BaPdSi3 (space group I4mm), (100) surface, 4.4 Å film | HISS | density of states N(E) averaged over approximately EF ± 0.2 eV 0.419 states/eV per atom
Hf4Zr3C2N5 (space group I4mm), phosphorus at the nitrogen position (PN) (site 5 of 5), x_P = 10% | r2SCAN+SOC | density of states N(E) averaged over approximately EF ± 0.4 eV 0.270 states/eV per atom